DFT results

PBEsol at r2SCAN's lattice gives a nearest-neighbor V_O–H_i pair in rutile TiO2 (charge state +1, C_2v symmetry) (remark: the perfect host has unstable modes in r2SCAN; the H fills the vacancy) a mean H–Ti distance over 3 neighbors of the defect H atom in a 78-site cell with one k-point of 2.107 angstrom.